Calculated properties

r2SCAN+rVV10 gives C20Sb3O2F5 (space group P-1) a D_calc of 3.44 g/cm³, a signed distance to the hull of all other phases (positive above) of 25 meV per atom, a cohesive energy (E_coh) of 6.46 eV atom⁻¹ and a DOS(E_F) of 0.00 per eV per atom.